Computed values

Formula; Symmetry; Method; V/N [Å^3/atom]
Ti3Pr2O8Cl2; Pbcn; DFT (r2SCAN); 14.6